First-principles data

At the HSE06 on r²SCAN geometries level, an O atom (bonded to 1 In, 1 Ga and 2 Zn; 3.05 Å from the defect) at interstitial H (charge -1; as H on metal; nearest metals Ga at 1.6 Å, In at 1.9 Å, Ga at 2.9 Å, In at 3.3 Å and Ga at 3.4 Å) in amorphous phase of In-Ga-Zn-O with 2:3:1 cation stoichiometry (remark: such values missed their lab check; a learned potential made the glass; usually not the lowest form at this charge; includes a lasting rearrangement of the glass) shows an electric quadrupole coupling constant C_Q of the O-17 nucleus of -2.63 MHz.
At the HSE level, Co on Ga's site in wurtzite GaN (P63mc) (charge +1, spin 5/2, about C3v symmetry, nucleus: N with 1 Co at 1.90 Å and 3 Ga at 1.99 Å, 1.9 Å from the atom with the most spin) shows a p contribution to the site's PAW-sphere spin magnetisation of 0.249 electrons.
At the GGA-PBEsol level, lateral Ag transport along the coincidence interface of the (111) face of Cu with the Si-terminated (111) face of 3C-SiC (coincidence-site match of 13:9 surface cells, θ = 13.9°, SiC strain -1.4%, -1.4%) (remark: the same calculation in r2SCAN missed its lab check; an idealized interface) shows a diffusion barrier of the Ag_CuV_Cu pair along [-101] of 0.74 eV and a diffusion barrier of the Ag_CuV_Cu pair along [1-21] of 0.74 eV.
At the DD-r²SCAN level, a C–vacancy defect pair (C_O–V_O) in β-Ga2O3 (C2/m) (O sites with 3 Ga ligands, mean bond length 1.91 Å, and 4 Ga ligands, mean bond length 2.01 Å, net spin moment 1 μB when the charge is +1 and 0 μB when it is 0, metastable geometry at charge 0) (remark: one charge is never the lowest (negative U); such values missed their lab check) shows a Franck–Condon relaxation energy in charge state +1 after a vertical transition from charge state 0 of 1.47 eV, a Huang–Rhys factor on the q = +1 potential energy surface, starting from the q = 0 structure of 43, a ħΩ (charge +1, +1/0 configuration coordinate) of 30 meV, a Franck–Condon relaxation energy in charge state 0 after a vertical transition from charge state +1 of 1.10 eV, a Huang–Rhys factor on the q = 0 potential energy surface, starting from the q = +1 structure of 35 and a ħΩ (charge 0, +1/0 configuration coordinate) of 26 meV.
According to r²SCAN, antipolar orthorhombic Pbca Hf0.5Zr0.5O2 with cation fractions of 12.5% yttrium and 6.25% tungsten (zero pressure, one Hf13Zr13Y4W2O64 SQS) (remark: not checked against measurements) has an energy relative to the polar orthorhombic Pca2_1 phase of -1.9 meV per formula unit.
At the GGA-PBEsol level, Ruddlesden-Popper Ca5Ti4O13 (stress-free, space group Cmc21, the ideal Ruddlesden-Popper cell's axes a ≤ b) shows an a-axis lattice constant of 3.818 Å, a cell parameter along the b axis of 3.818 Å, a cell length c of 34.442 Å and a volume per formula unit of 251.05 Å3.
According to transition-state theory on RPBE with r²SCAN+rVV10's prefactor, a Cr monomer on W(100) (remark: the same calculation in r2SCAN+rVV10 missed its lab check on barriers; functionals disagree on its spin; the prefactor is assumed, and may be tenfold off) has an exchange frequency per pathway with a surface atom at 25 °C of 2e-17 s⁻¹, an exchange frequency per pathway with a surface atom at 100 °C of 1.6e-11 s⁻¹, an exchange frequency per pathway with a surface atom at 250 °C of 8.7e-05 s⁻¹ and an exchange frequency per pathway with a surface atom at 400 °C of 0.47 s⁻¹.
At the RPBE//rev-vdW-DF2 level, adsorbed RhCl3 on Rh(111) with preadsorbed CH3 at 7.0 per nm² (simulation cell of 1.01 nm² in the surface plane) (remark: the same calculation in rev-vdW-DF2 missed its lab check on clean surfaces) shows an adsorbate binding energy (negative = attractive) of -1.34 eV.
According to BEEF-vdW on rev-vdW-DF2 geometries, an ordered monolayer of the carboxylic acid C9H18O2 (R-COOH → RCOO* + ½ H2, R = octyl) on clean β-Mo2N-structure W2N(001), tetragonal phase (molecular coverage 3.64 nm⁻², 2 per periodic cell) (remark: not checked against measurements; the uncoated surface has a lower, rebuilt form) has a SAM formation energy per molecule vs the unfunctionalized surface and gas-phase precursor (negative if exothermic) of -3.02 eV.
At the DD-r²SCAN level, a Si–vacancy defect pair (Si_Hf–V_Hf) in hafnon (HfSiO4) (ground-state configuration in each charge state) (remark: not checked against measurements) shows a lowest principal value of the elastic dipole tensor for q = -2, E_F = E_VBM (positive = expansive) of 1.8 eV, an intermediate principal value of the force dipole tensor (elastic dipole, positive for dilation of the crystal) in the -2 charge state, E_F at the valence band top of 12.3 eV and a maximum eigenvalue of the elastic dipole tensor P_ij for q = -2 and E_F = E_VBM (positive = expansive) of 26.0 eV.
According to HSE06 at r²SCAN's lattice, a Ge–O defect pair (Ge_C–O_C) in cubic diamond (C) (charge 0, Cs symmetry, atom: the defect's O, with 2 C and 1 Ge as neighbours) has a highest local vibrational mode (LVM) frequency with only this atom allowed to move of 905 1/cm.
According to optB88-vdW//rev-vdW-DF2, the reaction Ti(CH3)2(Cp)* → Ti(CH3)(Cp)* + CH3* on Si/Ti-terminated Ti5Si3(0001) (remark: the same calculation in rev-vdW-DF2 missed its lab check; the program warned about an electronic state; the barrier may be far too high, as the path may not begin at the reactant's lowest pose) has an activation energy (E_a) relative to the adsorbed reactant state of 0.44 eV.
According to ωB97M-V//ωB97X-D3(BJ), the gas-phase CuI···BCl3 adduct formed prior to ligand exchange to CuCl and BCl2I (singlet state) (remark: not checked against measurements) has a relative enthalpy ΔH at 298 K (isolated reactants taken as zero) of -63.4 kJ/mol.
According to HSE06-D3(BJ)//r²SCAN+rVV10, the reaction O-W(NtBu)2(NMe2)* + H → O-W(NtBu)2* + HNMe2 (ligand's removal by a hydrogen atom; following O-H* + W(NtBu)2(NMe2)2 → O-W(NtBu)2(NMe2)* + HNMe2; the grafted W is bonded to one O of the surface) on α-cristobalite SiO2(101) with 4.9 single silanols per nm² (1.63 nm² cell) (remark: not checked against measurements) has a reaction energy with reactants and products at infinite separation of -0.28 eV, an energy change on going from infinitely separated reactants to surface-bound products, before any desorb of -1.75 eV and an energy required to desorb the gaseous product of 1.47 eV.
According to rev-vdW-DF2, RuCl2* → RuCl* + Cl* on Al/Ru-terminated RuAl(110) (remark: this method missed its lab check; the barrier may be too low, as DFT didn't follow the whole path) has an activation energy (E_a) relative to the adsorbed reactant state of 0.41 eV.
At the RPBE on r²SCAN geometries level, B on Ru's site in amorphous Ru72B28 (mean over sites) (remark: the same calculation in r2SCAN missed its lab check; a learned potential made the glass; some hops differ from the host atom's; only 2 sites gave a value; sites were chosen for an easy hop of the host's atom) shows a relative activation energy for vacancy hopping vs Ru (barrier difference less binding) of 0.61 eV.
At the rev-vdW-DF2 level, solid In(C8H7F3NO2)3 (C8H7F3NO2 has SMILES Cc1nc(C=C([O-])C(F)(F)F)oc1C) (molecular crystal, space group Pbca, 8 formula units per primitive cell, hypothetical packing copied from the Al analogue) (remark: this method missed its lab check on differences between like compounds; this functional's sublimation energies depend on the pseudopotentials) shows a vibrationless sublimation energy Δ_subE at 0 K of 171.1 kJ/mol, a ΔH_subl at 298 K (est., static energy less 2RT) of 166.2 kJ/mol, an E(unrelaxed isolated molecule) − E(crystal per molecule) of 187.2 kJ/mol and an intramolecular energy change on going from the crystal conformation to the relaxed gas-phase conformation of -16.1 kJ/mol.
According to r²SCAN+rVV10 on rev-vdW-DF2 geometries, an ordered monolayer of the phosphonic acid C12H11O3P (R-PO(OH)2 → RPO3H* + ½ H2, R = biphenyl-4-yl) on bare Al(111) (4.84 molecules per nm², 2 per cell) (remark: this kind of calculation missed its lab check; such changes were mostly too negative; a thicker slab binds a little more weakly) has a work function shift ΔΦ on coating of -2.31 eV.
At the RPBE on r²SCAN geometries level, Co diffusion via vacancies in AuAl2 (Fm-3m) (replacing aluminum, with an aluminum-site vacancy as its partner) shows a magnetic moment of the cobalt atom in the minimum-energy configuration of 0.82 μB.
According to PBEsol on rescaled r²SCAN geometries, a freestanding 1.28-nm-thick (0001)-oriented thin film of WC (P-6m2) (conduction along [1-100] at 300 K, ordered array of 6.8 hydrogen adatoms per nm² on the upper face of 9 atomic layers ending in tungsten on both sides) (remark: not checked against measurements) has a ballistic conductance normalised to width of 7.31 G₀/nm, an area-normalized ballistic conductance of 0.445 ×10¹⁵ S/m², a conductance per unit cross section relative to bulk in the ballistic limit of 1.47, a (σ/τ)/(σ/τ)_bulk at equal constant τ of 1.23 and a ballistic conductance relative to the clean film along the same crystal direction of 1.05.
At the HSE06 on r²SCAN geometries level, the V_In defect at the 90° Shockley partial with In core in InP (F-43m) (Burgers vector 1/6⟨112⟩, line along ⟨110⟩, glide plane (111), core structure: glide set, with the double-period reconstruction, one defect per 16.7 Å of line) (remark: not checked against measurements; a neighbour fills the vacancy at the core or in the bulk) shows an equilibrium charge state q at the dislocation core for E_F = E_VBM + 64% of E_g of 1 e, a most stable charge state in the bulk with the Fermi level 64% of the way up the gap of 1 e, a (+3/+1) transition level above the bulk valence band maximum for the defect in bulk material of 0.39 eV and a (+1/-3) transition level above the bulk valence band maximum for the defect in bulk material of 1.08 eV.
According to r²SCAN, a Si–Ti defect pair (Si_C–Ti_Si) in 4H-SiC (4H phase, charge state 0, on the C site coordinated by 4 Si at 1.89 Å and the Si site coordinated by 4 C at 1.88 to 1.89 Å) (remark: such values missed their lab check; the frozen core may make Si's shifts 10 to 20% too large) has an initial-state Si 2p core-level binding energy shift relative to the pristine crystal for an atom 1.2 Å from the defect center of -2.85 eV, a mean initial-state Si 2p binding energy shift of 3 atoms at 2.9 Å from the defect centre, relative to the pristine crystal of -0.60 eV and a mean initial-state Si 2p binding energy shift of 3 atoms at 3.6 Å from the defect centre, relative to the pristine crystal of 0.14 eV.
At the PBEsol ΔSCF on r²SCAN+rVV10 geometries level, an N atom (in C6H18N3Ti; bonded to 2 C and Ti, and to Pt of the surface; one of 2 alike) of the adsorbed product of the step Ti(NMe2)4 → Ti(NMe2)3* + NMe2* on bare Pt(111) (coverage 0.94 per nm²) (remark: its lab check passed, but had no case like this; the program warned about the relaxation's electronic state; the product may have lower forms) shows a N 1s BE (vs. E_F, one-point calibration to experiment) of 398.61 eV.
According to optB88-vdW//rev-vdW-DF2, AlClF* → AlCl* + F* on the Al-terminated NiAl(100) surface (remark: this method puts whole depositions too far uphill) has a reaction energy E_rxn, non-interacting separate adsorbates of -0.44 eV.